r2SCAN predicts that Tl₂HSBr (space group P2₁/m) (uniaxial [100] strain of -1%) has an average volume per atom of 27.1 Å³/atom.
SevenNet-0 (machine-learned potential) predicts that TiNbC2 (space group R3m) has a C44 of 98.80 GPa, a Voigt-Reuss-Hill Poisson ratio ν_VRH of 0.310, a speed of sound (longitudinal, polycrystalline) of 8.141 km/s, an isotropic aggregate V_S of 4.268 km/s and an elastic-constant Debye temperature T_D of 639.9 K.
HSE06 predicts that HfTa₂C₂ (space group Immm) has a formation energy per atom of -0.82 eV atom⁻¹.
PET-OMAD-S (machine-learned potential) predicts that Sc₄Pt₄BiSb₃ (space group P-43m) has an isotropic aggregate V_S of 2.301 km/s and an elastic-constant Debye temperature T_D of 276.1 K.
WC predicts that CaPd₃Au₂ (space group P6/mmm) has a calculated energy band gap of 0.00 eV.
PBEsol gives NbNi₆Al (space group P-6m2) (remark: without LO-TO splitting) an ω_max(Γ) of 320 cm-1.
HSE06 gives CdHgZn₂Te₄ (space group P-4m2) (remark: without LO-TO splitting) an ω_max(Γ) of 185 cm-1.
r2SCAN gives TlO (space group I4/mmm) an average volume per atom of 20.3 Å³/atom.
PET-OMat-S (machine-learned potential) predicts that Li₂CdSiSe₄ (space group I-4) (-2.4% [100] uniaxial strain, lateral dimensions fixed) has a strain-induced change in total energy of 2.157 meV atom⁻¹ and a uniaxial stress σ (positive in tension) of -1.155 GPa.
r2SCAN predicts that Mo₂Pd₅Ir (space group Amm2) has an a-axis lattice constant of 4.535 Å, a lattice constant b of 5.423 Å, a unit cell dimension c of 9.613 Å, a ρ_calc of 12.87 g/cm3, a nearest-neighbor distance averaged over all atoms of 2.684 Å and a min. Mo–1NN distance of 2.678 Å.
r2SCAN+SOC gives CsNdO₂ (space group R-3m) a calculated energy band gap of 1.13 eV.
SevenNet-l3i5 (machine-learned potential) predicts that SnFe₃Ge₂ (space group P6/mmm) (-1.5% [11-20] uniaxial strain, lateral dimensions fixed) has a strain-induced change in total energy of 2.007 meV atom⁻¹ and a uniaxial stress σ (positive in tension) of -2.905 GPa.
r2SCAN predicts that CaO₂ (space group Pna2₁) (biaxially strained by -3% in the (001) plane, cell otherwise fixed) has a lowest zone-center optical phonon frequency (negative if imaginary) of 137.8 cm-1, a mean electronic dielectric constant ε_∞ of 3.287 and a mean long-wavelength refractive index of 1.813. Experimentally, unstrained CaO2 (tetragonal, I4/mmm) has a refractive index of 1.895 (at 589 nm).
WC predicts that CdLaLuSiO₆ (space group R3) has a calculated energy band gap of 3.33 eV.
SOGGA predicts that IrB (space group P6₃/mmc) has an average volume per atom of 10.3 Å³/atom.
PBEsol predicts that Hf₃C₂N (space group P-3m1) ([0001]–[1-100] shear strain: +1.8%) has a lowest zone-center optical phonon frequency (negative if imaginary) of 103.3 cm-1.
GAM gives La₂Zn₂AsSbO₂ (space group P4mm) a C13 of 28.29 GPa, a C33 of 69.36 GPa, a C44 of 17.28 GPa, a Voigt-Reuss-Hill Poisson ratio ν_VRH of 0.277, a speed of sound (longitudinal, polycrystalline) of 3.778 km/s and an isotropic aggregate V_S of 2.100 km/s.
HSE06 predicts that LaY₃Se₈ (space group Cm) has a K_0 of 60 GPa.
optPBE-vdW predicts that La₄Sc (space group I4/m) has a formation energy per atom of 0.04 eV atom⁻¹.
r2SCAN+D3(BJ) predicts that HfTeHBr (space group R3m) has a conduction-band effective mass of 0.54 m_0.
HSE06 gives Sr₅Ca₃N₄Se (space group Cm) a ρ_calc of 3.456 g/cm3, a nearest-neighbor distance averaged over all atoms of 2.524 Å, an a-axis lattice constant of 13.25 Å, a lattice constant b of 7.716 Å, a unit cell dimension c of 8.258 Å and a ∠(a, c) of the conventional cell of 127.9 °.
r2SCAN+D4 predicts that Cs2SrCdCl6 (space group Fm-3m) (-0.8% biaxial strain in the (110) plane) has a static dielectric constant κ of 9.9.
optB86b-vdW+U predicts that MgSiO₃ (space group Ibam) has a conduction-band effective mass of 0.50 m_0.
r2SCAN predicts that HgN2 (space group C2/m) has a calculated smallest direct gap of 1.189 eV.
r2SCAN+SOC predicts that VGeAs (space group I4mm) (remark: doubtful: it includes the strain energy of another functional's geometry) has a formation energy per atom of -0.15 eV atom⁻¹.
PBEsol gives Ge₃SSe₂ (space group C2/c) a ρ_calc of 5.462 g/cm3, a nearest-neighbor distance averaged over all atoms of 2.709 Å, an a-axis lattice constant of 6.719 Å, a lattice constant b of 11.65 Å, a unit cell dimension c of 6.721 Å and a ∠(a, c) of the conventional cell of 109.5 °.
PBEsol gives ZrTi₃C₂S₂ (space group P3m1) a calculated energy band gap of 0.00 eV.
WC gives BaCO₃ (space group Imm2) a formation energy per atom of -2.27 eV atom⁻¹. Measurements on BaCO3 (Pnma) find a formation enthalpy of -1218.8 kJ/mol (298 K).
r2SCAN predicts that SnGe (space group P-3m1) (P = 2 GPa) has a lowest zone-center optical phonon frequency (negative if imaginary) of 35.33 cm-1.
r2SCAN+rVV10 predicts that Co₃RhFe₂Ga₂ (space group Fmmm) has a formation energy per atom of -0.28 eV atom⁻¹.
HSE06 gives TiAsH (space group F-43m) an average volume per atom of 15.6 Å³/atom.
N12 gives Sc₄CS₃ (space group I4/mmm) an average DOS within approximately ±0.2 eV of the Fermi level of 0.357 states/eV per atom.